Calculated properties

| crystal | space group | case | theory | remark | result |
|---|---|---|---|---|---|
| Ti2ZnSb3 | P-4m2 | neutral Zn-on-Sb antisite (5-fold site), 24-atom cell | r²SCAN | - | average outward displacement of the defect's nearest neighbors 0.063 Å; maximum host-atom displacement Δr$_{max}$ 0.189 Å |
| CaZn2 | P63/mmc | neutral Zn vacancy (12-fold site), 36-atom cell | r²SCAN | - | average outward displacement of the defect's nearest neighbors 0.013 Å; maximum host-atom displacement Δr$_{max}$ 0.150 Å |
| Ga1 Ir1 S1 | Pmn2$_{1}$ | neutral Ga vacancy (V$_\text{Ga}$), 24-atom simulation cell | r²SCAN | doubtful: the result may have an error that comes from the set-up or the analysis | average outward displacement of the defect's nearest neighbors 0.009 Å |
| YAuSi | P31m | neutral Y vacancy, 27-atom cell | r²SCAN | - | average outward displacement of the defect's nearest neighbors -0.068 Å; maximum host-atom displacement Δr$_{max}$ 0.385 Å |
| InGa5P6 | P-4m2 | neutral In-on-P antisite (site 1 of 3), 24-atom cell | r²SCAN | - | average outward displacement of the defect's nearest neighbors 0.192 Å; maximum host-atom displacement Δr$_{max}$ 0.204 Å |
| Co3 Fe13 | P4/mmm | neutral Co vacancy (V$_\text{Co}$) (site 1 of 3), 32-atom simulation cell | r²SCAN | - | average outward displacement of the defect's nearest neighbors -0.083 Å; maximum host-atom displacement Δr$_{max}$ 0.083 Å |
| SrPtAl2Si | I4mm | neutral Pt-on-Al antisite, 25-atom cell | r²SCAN | - | average outward displacement of the defect's nearest neighbors -0.022 Å; maximum host-atom displacement Δr$_{max}$ 0.151 Å |
| C1 N4 Nb3 Ti2 | P$\bar{6}$m2 | neutral Nb vacancy (V$_\text{Nb}$) (site 2 of 2), 40-atom simulation cell | r²SCAN | - | average outward displacement of the defect's nearest neighbors 0.087 Å; maximum host-atom displacement Δr$_{max}$ 0.477 Å |
| Ag1 O8 P2 Rh1 | C2/m | neutral O vacancy (V$_\text{O}$) (site 2 of 3), 36-atom simulation cell | GGA-PBEsol | - | average outward displacement of the defect's nearest neighbors 0.009 Å; maximum host-atom displacement Δr$_{max}$ 0.731 Å |
| La1 Ni1 Pt4 | P$\bar{3}$1m | neutral Pt vacancy (V$_\text{Pt}$) (8-fold site), 36-atom simulation cell | r²SCAN | - | average outward displacement of the defect's nearest neighbors -0.028 Å; maximum host-atom displacement Δr$_{max}$ 0.065 Å |
| Fe3 Ga1 Si2 | P6/mmm | neutral Ga-on-Si antisite (Ga$_\text{Si}$), 36-atom simulation cell | r²SCAN | - | average outward displacement of the defect's nearest neighbors 0.044 Å; maximum host-atom displacement Δr$_{max}$ 0.046 Å |
| MgHg5SeTe5 | P1 | neutral Hg vacancy (site 1 of 5), 36-atom cell | r²SCAN | - | average outward displacement of the defect's nearest neighbors -0.323 Å; maximum host-atom displacement Δr$_{max}$ 0.363 Å |